DFT results

1. Fr5BrClI3 [Cm]: PBEsol mixing enthalpy with respect to C2/m Fr5Br2I3 and C2/m Fr5Cl2I3 0.282 meV atom⁻¹